Computed values

[PBEsol] indium aluminum oxide (In₃AlO₆) in R3, neutral Al-on-In antisite (Al(In)) (site 1 of 3), 40-atom supercell, referenced to the pure elements: E_form = -2.84 eV
[r2SCAN] magnesium cobalt oxide (MgCoO₂) in Pc, neutral O monovacancy (V(O)) (next to 3 Co and 1 Mg), 32-atom supercell, referenced to the pure elements (remark: doubtful: it includes the strain energy of another functional's geometry): E_form = 4.58 eV
[WC] tin silicide (SnSi₃) in R3̄m, neutral Sn self-interstitial (Snᵢ), 32-site supercell, μ_Sn at the Sn-rich limit (remark: doubtful: it includes the strain energy of another functional's geometry): E_form = 2.94 eV
[PBEsol] Co₄GeSi₃ in R3, neutral Si monovacancy (V(Si)), 32-atom supercell, referenced to the pure elements (remark: doubtful): E_form = 2.90 eV
[PBEsol] double perovskite La₂CrFeO₆ in R3̄, neutral O monovacancy (V(O)), 30-atom supercell, referenced to the pure elements: E_form = 4.53 eV
[PW91] SiO₂ in P6₃22, neutral O monovacancy (V(O)) (site 1 of 2), 36-site supercell, μ_Si at the Si-rich limit (remark: doubtful: it includes the strain energy of another functional's geometry): E_form = 0.63 eV
[rSCAN] Ge₇Si₅ in R3, neutral Si monovacancy (V(Si)) (site 5 of 5), 24-site supercell, μ_Ge at the Ge-rich limit (remark: doubtful: it includes the strain energy of another functional's geometry): E_form = 2.98 eV
[SevenNet-0+D3(BJ) (machine-learned potential)] PbSi₂C₃ in P6₃mc, neutral C monovacancy (V(C)) (next to 4 Si), 36-atom supercell, referenced to the pure elements: E_form = 2.08 eV
[PBE] Al₂TeSe, neutral Te monovacancy (V(Te)) in a sheet, 36-atom supercell, referenced to the pure elements (remark: doubtful: it includes the strain energy of another functional's geometry): E_form = 1.75 eV
[PET-MAD-S 1.6+D3(BJ) (machine-learned potential)] trigonal Te, neutral Te vacancy (V(Te)), in-plane strain: +1.6% biaxial, plane: (0001), cell size: 27 atoms, μ_i = μ_i(pure element): E_form = 1.02 eV [measured: Te (P3121): vacancy formation energy 0.8 eV (single crystal, approximate, from quenched-in acceptor concentration attributed to vacancies, quenching)]
[MACE-MPA-0 (machine-learned potential)] Al₇As₄Sb₃ in R3m, neutral As-on-Sb antisite (As(Sb)) (site 3 of 3), 42-atom supercell, referenced to the pure elements: E_form = -0.73 eV
[PBEsol] Si₅C₄Ge in Cm, neutral Ge self-interstitial (Geᵢ), 30-atom supercell, referenced to the pure elements (remark: doubtful): E_form = 6.13 eV